Calculated properties

Calculations on hexagonal lutetium platinum silicide (LuPtSi) (space group P-6m2) (wavelength: 633, thickness: 10) with PBEsol, for the best-conducting or the mean polarisation yield an energy of the lowest plasmon for the best-conducting or the mean polarisation of 3.07 eV.

Calculations on orthorhombic sodium lanthanum rhodium hydride (NaLaRhH6) (space group Pmmm) (wavelength: 633, thickness: 10) with r2SCAN+rVV10, for the best-conducting or the mean polarisation yield an energy of the lowest plasmon for the best-conducting or the mean polarisation of 2.40 eV and a photon energy at which transitions between bands give an ε2 of 1 for the best-conducting or the mean polarisation of 3.06 eV.

Calculations on tetragonal MgHgCd intermetallic (space group P4mm) with r2SCAN, for the best-conducting or the mean polarisation yield an energy of the lowest plasmon for the best-conducting or the mean polarisation of 8.58 eV.

Calculations on tetragonal CaPt2Al2 intermetallic (space group I4/mmm) with r2SCAN, for the best-conducting or the mean polarisation yield an energy of the lowest plasmon for the best-conducting or the mean polarisation of 14.41 eV.

With r2SCAN, for the best-conducting or the mean polarisation, we obtain for cubic rubidium barium bismuth oxide (RbBa3Bi4O12) (space group Im-3m) an energy of the lowest plasmon for the best-conducting or the mean polarisation of 1.84 eV.

With r2SCAN, for the best-conducting or the mean polarisation, we obtain for Ac2GeTe7 (space group Cmm2) (wavelength: 633, thickness: 10) an energy of the lowest plasmon for the best-conducting or the mean polarisation of 2.42 eV.

With r2SCAN, for the best-conducting or the mean polarisation, we obtain for hexagonal KTl2 intermetallic (space group P63/mmc) an energy of the lowest plasmon for the best-conducting or the mean polarisation of 9.15 eV.

Calculations on tetragonal strontium lead antimonide (SrPbSb2) (space group P4/mmm) (wavelength: 532, thickness: 10) with PBEsol, for the best-conducting or the mean polarisation yield an energy of the lowest plasmon for the best-conducting or the mean polarisation of 13.20 eV.

With r2SCAN+rVV10, for the best-conducting or the mean polarisation, we obtain for tetragonal lutetium platinum telluride (Lu5PtTe4) (space group I4/m) an energy of the lowest plasmon for the best-conducting or the mean polarisation of 16.03 eV.

Calculations on monoclinic titanium tantalum molybdenum sulfide (TiTaMo3S10) (space group Cm) (wavelength: 633, thickness: 10) with r2SCAN, for the best-conducting or the mean polarisation (remark: above a zero of ε1 at 0.14 eV that is too damped to count) yield an energy of the lowest plasmon for the best-conducting or the mean polarisation of 21.85 eV.

With PBEsol, for the best-conducting or the mean polarisation, we obtain for hexagonal lithium antimonide (Li2Sb) (space group P-62m) (wavelength: 555, thickness: 10) (remark: above a zero of ε1 at 2.64 eV that is too damped to count) an energy of the lowest plasmon for the best-conducting or the mean polarisation of 12.98 eV.

Calculations on Heusler MgPd2In with r2SCAN, for the best-conducting or the mean polarisation yield an energy of the lowest plasmon for the best-conducting or the mean polarisation of 12.30 eV.

Calculations on orthorhombic Sr2MgCd2 intermetallic (space group Immm) (wavelength: 350, thickness: 10) with PBEsol, for the best-conducting or the mean polarisation (remark: above a zero of ε1 at 2.51 eV that is too damped to count) yield an energy of the lowest plasmon for the best-conducting or the mean polarisation of 8.10 eV.

With r2SCAN+rVV10, for the best-conducting or the mean polarisation, we obtain for tetragonal sodium barium magnesium phosphide (Na2BaMgP) (space group P4/nmm) an energy of the lowest plasmon for the best-conducting or the mean polarisation of 9.61 eV.

Calculations on trigonal potassium lutetium zinc germanide (K2Lu3Zn6Ge4) (space group P-3m1) (wavelength: 633, thickness: 10) with r2SCAN, for the best-conducting or the mean polarisation (remark: above a zero of ε1 at 0.81 eV that is too damped to count) yield an energy of the lowest plasmon for the best-conducting or the mean polarisation of 13.39 eV.

With r2SCAN, for the best-conducting or the mean polarisation, we obtain for tetragonal lutetium cobalt silicide (LuCo2Si2) (space group I4/mmm) (remark: above a zero of ε1 at 1.96 eV that is too damped to count) an energy of the lowest plasmon for the best-conducting or the mean polarisation of 17.95 eV.

Calculations on cubic TiRh7 intermetallic (space group Fm-3m) (wavelength: 800, thickness: 10) with PBEsol, for the best-conducting or the mean polarisation yield an energy of the lowest plasmon for the best-conducting or the mean polarisation of 9.19 eV.

Calculations on tetragonal lithium indium antimonide (LiIn2Sb) (space group P4/mmm) with r2SCAN, for the best-conducting or the mean polarisation yield an energy of the lowest plasmon for the best-conducting or the mean polarisation of 12.22 eV.

With r2SCAN, for the best-conducting or the mean polarisation, we obtain for tetragonal thorium copper silicide (ThCu2Si2) (space group I4/mmm) (remark: above a zero of ε1 at 0.95 eV that is too damped to count) an energy of the lowest plasmon for the best-conducting or the mean polarisation of 15.92 eV.

Calculations on cubic thorium rhodium carbide (ThRh3C) (space group Pm-3m) with r2SCAN, for the best-conducting or the mean polarisation yield an energy of the lowest plasmon for the best-conducting or the mean polarisation of 12.11 eV.

Calculations on KBaRu4As4 (space group Cmmm) with r2SCAN, for the best-conducting or the mean polarisation yield an energy of the lowest plasmon for the best-conducting or the mean polarisation of 12.96 eV.

Calculations on cubic BaRh2 intermetallic (space group Fd-3m) with r2SCAN, for the best-conducting or the mean polarisation yield an energy of the lowest plasmon for the best-conducting or the mean polarisation of 8.86 eV.

With r2SCAN+rVV10, for the best-conducting or the mean polarisation, we obtain for hexagonal rubidium gold carbide (RbAuC4) (space group P6/mmm) an energy of the lowest plasmon for the best-conducting or the mean polarisation of 1.58 eV.

With r2SCAN, for the best-conducting or the mean polarisation, we obtain for cubic scandium titanium iron silicide (ScTi3Fe8Si4) (space group Pm-3m) (remark: above a zero of ε1 at 0.43 eV that is too damped to count) an energy of the lowest plasmon for the best-conducting or the mean polarisation of 21.13 eV.